| formula | case | method | remark | adsorption energy penalty vs. the clean surface (positive = weaker binding) [eV] |
|---|---|---|---|---|
| MoCl4(ads) on Al-precovered Mo(110) with an Al areal density of 14.3 × 10^14 cm⁻² | slab cell with a surface area of 1.12 nm² | r²SCAN+rVV10//rev-vdW-DF2 | the same calculation in rev-vdW-DF2 missed its lab check on clean surfaces; it may split as it lands; an adsorbed state may be short-lived | 2.14 |